According to LAK, L12 CrNi3 (Pm-3m, #221) (under uniaxial strain of -2% in the [001] direction) has a density of electronic states g(E) within roughly 0.2 eV on either side of the Fermi level of 0.981 states/eV per atom, a mean Fermi velocity ⟨v_F⟩ of 2.291 10⁵ m/s, an electron spin polarization in an energy window around E_F of 50.81 % and a largest atomic spin magnetic moment of 2.757 μ_B.
At the r²SCAN level, MoB4 (P63/mmc, #194) shows a density of electronic states g(E) within roughly 0.2 eV on either side of the Fermi level of 0.125 states/eV per atom, an arithmetic mean of the Voigt and Reuss shear moduli of 225.5 GPa, an aggregate Young's modulus Y (VRH) of 536.9 GPa, a C11 of 538.8 GPa, a C12 of 117.1 GPa and a C13 of 105.4 GPa.
According to r2SCAN+rVV10, MgTiRuIr (F-43m) (-1% biaxial strain in the (111) plane) has a density of electronic states g(E) within roughly 0.2 eV on either side of the Fermi level of 0.646 states/eV per atom, a mean Fermi velocity ⟨v_F⟩ of 4.726 10⁵ m/s, a ΔE vs. the undeformed cell of 3.140 meV per atom and a mean in-plane stress (negative in compression) of -3.491 GPa.
At the TASK level, AuAg3 (P63/mmc, #194) shows a density of electronic states g(E) within roughly 0.2 eV on either side of the Fermi level of 0.254 states/eV per atom.
At the r²SCAN level, NaNiTiS4 (Cm, #8) (under an applied pressure of 2.5 GPa) shows a density of electronic states g(E) within roughly 0.2 eV on either side of the Fermi level of 0.592 states/eV per atom.
At the PBEsol level, Hf2ZrTaN4 (P3m1, #156) shows a density of electronic states g(E) within roughly 0.2 eV on either side of the Fermi level of 0.339 states/eV per atom, an arithmetic mean of the Voigt and Reuss shear moduli of 170.9 GPa, an aggregate Young's modulus Y (VRH) of 429.5 GPa, a C11 of 552.8 GPa, a C12 of 156.9 GPa and a C13 of 166.4 GPa.
At the PBEsol level, LuAuF6 (R-3) (on the lattice of YAuF6) (remark: doubtful) shows a density of electronic states g(E) within roughly 0.2 eV on either side of the Fermi level of 0.757 states/eV per atom.
According to optB88-vdW, VHf2S3Se3 (P3m1, #156) (constrained to the VPt2S3Se3 lattice) has a density of electronic states g(E) within roughly 0.2 eV on either side of the Fermi level of 0.334 states/eV per atom, an electron spin polarization in an energy window around E_F of 62.94 % and a largest atomic spin magnetic moment of 1.277 μ_B.
According to HSE06, Pd7In (I4/mmm, #139) (under uniaxial strain of +3% in the [100] direction) has a density of electronic states g(E) within roughly 0.2 eV on either side of the Fermi level of 0.737 states/eV per atom, a ΔE vs. the undeformed cell of 0.546 meV per atom and a uniaxial tensile stress (negative in compression) of 0.518 GPa.
According to PBEsol, HfZrAl4 (F-43m) has a density of electronic states g(E) within roughly 0.2 eV on either side of the Fermi level of 0.356 states/eV per atom, an arithmetic mean of the Voigt and Reuss shear moduli of 99.26 GPa, an aggregate Young's modulus Y (VRH) of 234.3 GPa, a C11 of 262.8 GPa, a C12 of 51.94 GPa and a C44 of 95.36 GPa.
According to r2SCAN-L, Al4N2PAs (P3m1, #156) has a density of electronic states g(E) within roughly 0.2 eV on either side of the Fermi level of 0.051 states/eV per atom.
At the MN15-L level, WPd3 (I4/mmm, #139) (under an applied pressure of 2.5 GPa) shows a density of electronic states g(E) within roughly 0.2 eV on either side of the Fermi level of 0.635 states/eV per atom and a mean Fermi velocity ⟨v_F⟩ of 4.164 10⁵ m/s.